Calculated properties

formula, case, theory, remark, result
amorphous HfO2 slab terminated by 6.7 F per nm², "reaction HfCl4 → HfCl3* + Cl*, supercell area of 1.19 nm²", ωB97M-V//r2SCAN+rVV10, r2SCAN+rVV10 missed its lab check on barriers; a lower path may exist; an unconfirmed saddle; includes a rearrangement of the surface; one patch of a glass that a learned potential made; the saddle may be that of another motion; the slab has a lower form, activation energy from the adsorbed state 0.55 eV
"Mo(110), with half a layer of O in threefold hollows (2×1)", "tetrakis(dimethylamido)hafnium adsorbed on a full inhibitor layer of aniline (bound by aniline → C6H6N* + ½ H2; 3.9 per nm²), less one molecule per cell,, 1.82 nm² cell, gas at 10 Pa", transition-state theory on optB88-vdW//r2SCAN+rVV10, not checked against measurements; with estimated vibrations, "log₁₀ of the equilibrium fractional surface coverage of the undissociated molecule at 250 °C, reactions excluded -5.3"
"bare cubic TaN(100), distorted", "(2,4-dimethylpentadienyl)(ethylcyclopentadienyl)ruthenium adsorbed, 1.54 nm² cell", r2SCAN+rVV10, not checked against measurements; crowded by its periodic images; its electronic state is in doubt; the adsorbed molecule has a nearly broken bond; the ideal slab's distortion is peculiar to this cell, non-dissociative adsorption energy (negative if bound) -3.39 eV
clean (110) surface of tungsten, "reaction [C4H9S]* + MoF6 → F* + [C4H9S]MoF5* at a full inhibitor layer of butanethiol (bound by BuSH → C4H9S* + ½ H2; 6.1 per nm²), supercell area of 1.48 nm²", optB88-vdW//r2SCAN+rVV10, not checked against measurements; the top may be a constrained point on the way into the layer, TS energy relative to separated reactants 0.97 eV